Relaxed structures from a DFT study of the recoil ejection of Cl from the surface of a rearranged form of amorphous SiO2 with free OH, then modified (added HCl: 0.7 per nm²)

They can include metastable forms, forms that only their symmetry keeps from distorting, and reference structures, such as a clean host or a free molecule. Many lattices were held, and may come from another functional. Learned potentials proposed many of the starting structures, and made any amorphous part.

A slab (1 Cl, 9 H, 58 O and 29 Si atoms), relaxed in r2SCAN with the first 34 atoms held:
97
Lattice="12.0481 0 0 -0.1842 12.0409 0 0 0 24.2" pbc="T T F"
H 6.495 8.504 2
H 1.397 2.37 2.221
H 5.891 4.253 2.189
H 11.44 11.547 2.236
O 0.269 11.591 2.618
O 0.771 2.226 2.933
O 8.161 3.645 3.092
H 10.633 4.226 3.212
Si 6.606 3.958 3.436
Si 6.571 8.685 3.449
Si 0.771 0.764 3.654
O 7.192 10.182 3.744
H 2.94 4.14 3.884
Si 9.444 3.98 4.027
O 5.941 2.668 4.148
O 7.549 7.546 4.092
O 5.076 8.57 4.086
O 2.237 0.405 4.21
O 6.488 5.182 4.481
O 9.145 0.083 4.704
O 11.695 0.874 4.784
O 9.067 5.368 4.81
O 3.884 10.753 4.875
O 9.703 2.679 4.951
Si 7.654 6.183 4.968
Si 7.948 10.878 5
Si 3.326 0.06 5.346
Si 10.2 1.178 5.301
Si 4.285 9.267 5.312
O 8.806 9.659 5.647
O 2.968 8.441 5.835
O 6.863 11.426 6.101
O 5.329 9.28 6.562
O 2.308 11.819 6.685
Si 2.817 4.263 5.37
Si 5.297 2.574 5.646
O 2.816 5.86 5.552
O 4.483 1.164 5.667
O 4.206 3.706 5.973
O 1.616 3.555 6.269
O 7.419 6.573 6.503
Si 2.824 7.036 6.639
O 6.474 2.934 6.725
O 10.272 0.98 6.895
Si 9.433 9.718 7.139
O 11.037 9.897 7.22
O 1.463 6.819 7.493
O 4.173 7.04 7.566
O 9.078 3.117 7.674
Si 7.261 11.631 7.67
Si 1.22 3.174 7.827
O 9.019 8.329 7.811
Si 7.517 2.725 7.943
Si 7.863 7.221 7.898
Si 5.082 8.359 7.906
O 8.712 10.949 7.899
O 11.695 2.836 8.04
O 7.447 1.122 8.125
Si 10.272 2.072 8.09
Si 2.095 0.213 8.202
O 2.061 1.846 8.292
O 6.501 7.854 8.537
Si 11.805 10.205 8.618
O 0.421 11.682 8.551
O 1.521 4.498 8.747
O 6.289 10.89 8.721
Si 0.974 6.037 8.837
O 8.596 6.116 8.795
O 0.947 9.151 8.936
O 11.389 5.982 8.973
O 4.243 9.207 8.973
O 7.23 3.52 9.335
O 2.96 11.573 9.251
O 9.892 1.351 9.492
Si 9.936 6.054 9.72
O 10.699 9.947 9.791
Si 3.685 10.32 10.002
O 1.626 6.907 10.073
Si 6.505 10.903 10.343
Si 1.396 8.502 10.375
O 9.566 4.661 10.491
O 9.983 7.411 10.619
H 6.924 8.711 10.568
O 7.693 0.068 10.716
Si 8.138 3.858 10.671
Si 9.038 1.013 10.865
O 2.637 9.423 10.896
O 7.263 9.557 10.893
O 4.949 10.902 10.87
Si 10.647 8.849 11.014
O 8.5 2.458 11.384
O 0.16 8.627 11.429
O 10.028 0.365 11.943
Cl 6.956 4.976 11.875
H 8.816 9.458 12.04
H 9.857 11.448 12.113
O 9.778 9.514 12.209
